Computed values

DFT (PBEsol) predicts that indium beta-alumina (Al11InO17) (+2% equibiaxial strain in (10-10)) has a lowest zone-centre optic mode frequency (negative when imaginary) of 32.96 cm⁻¹, an average ε_∞ of 3.272 and a zero-frequency electronic refractive index (directional average) of 1.809.

r2SCAN meta-GGA gives Cu12W (Im-3) a volume of 12.5 Å^3/atom.

r2SCAN meta-GGA predicts that GaNi2S4 (Fd-3m) has a ν_VRH of 0.356, a longitudinal sound speed in the polycrystalline material of 5.739 km/s, a S-wave velocity of the polycrystalline material of 2.712 km/s and a Debye temperature from elastic wave velocities of 357.3 K.

r2SCAN meta-GGA gives Co3Pt5Ti (Imm2) (lattice parameters set to TiCo3Ni5 values) a DOS within ~0.2 eV of E_F of 0.785 states/eV per atom.